We ran SevenNet-l3i5+D3(BJ) (machine-learned potential) on Sc4GeO8 (space group C2/m) (remark: without LO-TO splitting) and found that its highest Γ-point phonon frequency is 687 cm⁻¹.